Ce-doped MgZnO$_2$ (Pmc2₁), 6.25% Ce_Zn, 1.3×10²¹ cm⁻³, ordered alloy, neutral dopants in a periodic supercell, undoped r2SCAN lattice parameters, without SOC by TASK on r2SCAN geometries (remark: not checked against measurements) -> shift of the valence band edge on doping (aligned at the host's cores) -0.038 eV, spectral weight kept by the valence band edge 89 %, share of the valence band edge on Ce 0.0 %, spin splitting of the valence band edge (minority minus majority) 0.000 eV, shift of the conduction band edge on doping (aligned at the host's cores) -0.030 eV, spectral weight kept by the conduction band edge 88 %
4H polytype of SiC (P6₃mc) in which bismuth occupies 0.781% of the carbon sites (3.8×10²⁰ dopants per cm³), dopants: neutral and periodic, site: hexagonal, neighbors: 4 Si, lattice: undoped r2SCAN, site symmetry: 3m, SOC: off by r²SCAN (remark: not checked against measurements; another form is close in energy, and other methods may prefer it; its carriers are neither clearly free nor bound) -> shift of the valence band edge on doping (aligned at the host's cores) -0.078 eV, spectral weight kept by the valence band edge 82 %, share of the valence band edge on Bi 1.0 %, spin splitting of the valence band edge (minority minus majority) 0.001 eV
heavily Re-doped In$_2$O$_3$ (Ia-3) with 3.12% substitution on the In sublattice (9.5×10²⁰ cm⁻³), periodic supercell, dopant charge state q = 0, site next to 6 O, undoped r2SCAN cell parameters, site point group -3, SOC not included by TASK on r2SCAN geometries (remark: not checked against measurements) -> shift of the valence band edge on doping (aligned at the host's cores) -0.052 eV, spectral weight kept by the valence band edge 87 %, share of the valence band edge on Re 0.2 %, spin splitting of the valence band edge (minority minus majority) 0.011 eV, shift of the conduction band edge on doping (aligned at the host's cores) -0.016 eV, spectral weight kept by the conduction band edge 99 %
Te-doped AlSb (F-43m, 5.4×10²⁰ cm⁻³, 3.12% of Sb sites substituted), ordered neutral dopants, r2SCAN+rVV10 lattice parameters of the pristine host, spin-orbit coupling neglected by HSE06 on r2SCAN geometries (remark: not checked against measurements) -> shift of the valence band edge on doping (aligned at the host's cores) -0.054 eV, spectral weight kept by the valence band edge 99 %, share of the valence band edge on Te 1.4 %, shift of the conduction band edge on doping (aligned at the host's cores) -0.062 eV, spectral weight kept by the conduction band edge 93 %, share of the conduction band edge on Te 4.4 %